DFT results

At the r²SCAN+U level, Pt2TiO6 [Pbcn] shows a four-phonon contribution to the total scattering rate of heat-carrying phonons at 300 K (BTE, r2SCAN+U) of 2.7 % and a phonon thermal conductivity over coefficient of linear thermal expansion (κph/α) at 300 K from r2SCAN+U of 4.84 MW/m.